DFT results

Hf2Si3C2Ge3 in R3m by r2SCAN => lattice parameter a 3.442 Å, lattice parameter c 52.00 Å, crystallographic density D$_{x}$ 6.380 g cm⁻³, average nearest-neighbor distance 2.171 Å